Ba2Mn2O5 (space group I41/amd)
functional: r2SCAN
formation energy: -2.5 eV/atom

wurtzite HgSe (space group P63mc)
functional: r2SCAN+rVV10
formation energy: -0.2 eV/atom
experimental value: HgSe (α, F-43m): formation enthalpy -57 kJ/mol (298.15 K, third-law evaluation, uncertainty 20, torsion-effusion vapour pressure)

Hf2NbO6 (space group P21/c)
functional: r2SCAN
formation energy: -3.4 eV/atom

Ag2TaSbO6 (space group P23)
functional: r2SCAN+rVV10
formation energy: -1.6 eV/atom